WFeSi (#62) by r²SCAN -> plasma frequency 2.82 eV, rms Fermi velocity 2.36 ×10⁵ m/s, resistivity times mean free path 15.9 ×10⁻¹⁶ Ω m², lowest plasma frequency 2.14 eV, highest plasma frequency 3.34 eV, resistivity times mean free path along best axis 11.9 ×10⁻¹⁶ Ω m²
Sc2Fe3Co (#166) by r²SCAN -> plasma frequency 3.63 eV, rms Fermi velocity 4.75 ×10⁵ m/s, resistivity times mean free path 19.9 ×10⁻¹⁶ Ω m², lowest plasma frequency 3.60 eV, highest plasma frequency 3.69 eV, resistivity times mean free path along best axis 19.3 ×10⁻¹⁶ Ω m²
ZrTaMn2Ir2Al2 (#115) by r²SCAN -> plasma frequency 2.58 eV, rms Fermi velocity 2.67 ×10⁵ m/s, resistivity times mean free path 20.7 ×10⁻¹⁶ Ω m², lowest plasma frequency 2.51 eV, highest plasma frequency 2.71 eV, resistivity times mean free path along best axis 18.4 ×10⁻¹⁶ Ω m²
AgAu5Al (P4/mmm) by r²SCAN -> plasma frequency 7.26 eV, rms Fermi velocity 11.6 ×10⁵ m/s, resistivity times mean free path 11.3 ×10⁻¹⁶ Ω m², lowest plasma frequency 7.23 eV, highest plasma frequency 7.30 eV, resistivity times mean free path along best axis 11.3 ×10⁻¹⁶ Ω m²
YCo2Ga2 (P4/nmm) by r²SCAN -> plasma frequency 3.39 eV, rms Fermi velocity 3.17 ×10⁵ m/s, resistivity times mean free path 14.6 ×10⁻¹⁶ Ω m², lowest plasma frequency 2.51 eV, highest plasma frequency 3.76 eV, resistivity times mean free path along best axis 12.0 ×10⁻¹⁶ Ω m²
Y3RhPt2Al2Sn (Amm2) by r²SCAN -> plasma frequency 3.72 eV, rms Fermi velocity 3.65 ×10⁵ m/s, resistivity times mean free path 15.0 ×10⁻¹⁶ Ω m², lowest plasma frequency 2.79 eV, highest plasma frequency 4.75 eV, resistivity times mean free path along best axis 9.72 ×10⁻¹⁶ Ω m²
Hf2V3Cr (R-3m) by r²SCAN -> plasma frequency 3.11 eV, rms Fermi velocity 2.08 ×10⁵ m/s, resistivity times mean free path 12.1 ×10⁻¹⁶ Ω m², lowest plasma frequency 3.03 eV, highest plasma frequency 3.14 eV, resistivity times mean free path along best axis 12.0 ×10⁻¹⁶ Ω m²
Li4MnAlO6 (#5) by r²SCAN+U -> plasma frequency 0.92 eV, rms Fermi velocity 0.83 ×10⁵ m/s, resistivity times mean free path 53.3 ×10⁻¹⁶ Ω m², lowest plasma frequency 0.76 eV, highest plasma frequency 1.07 eV, resistivity times mean free path along best axis 43.0 ×10⁻¹⁶ Ω m²
LaMgAuGa2 (#44) by r²SCAN -> plasma frequency 4.47 eV, rms Fermi velocity 6.39 ×10⁵ m/s, resistivity times mean free path 16.4 ×10⁻¹⁶ Ω m², lowest plasma frequency 4.16 eV, highest plasma frequency 4.70 eV, resistivity times mean free path along best axis 14.2 ×10⁻¹⁶ Ω m²
Rh3S4 (#227) by r²SCAN -> plasma frequency 1.50 eV, rms Fermi velocity 2.42 ×10⁵ m/s, resistivity times mean free path 58.6 ×10⁻¹⁶ Ω m²
BaRhIn3 (#62) by r²SCAN -> plasma frequency 3.33 eV, rms Fermi velocity 4.71 ×10⁵ m/s, resistivity times mean free path 22.0 ×10⁻¹⁶ Ω m², lowest plasma frequency 2.89 eV, highest plasma frequency 4.07 eV, resistivity times mean free path along best axis 14.9 ×10⁻¹⁶ Ω m²
Sc3RhGa5 (#38) by r²SCAN -> plasma frequency 2.66 eV, rms Fermi velocity 3.64 ×10⁵ m/s, resistivity times mean free path 26.9 ×10⁻¹⁶ Ω m², lowest plasma frequency 1.95 eV, highest plasma frequency 3.53 eV, resistivity times mean free path along best axis 16.9 ×10⁻¹⁶ Ω m²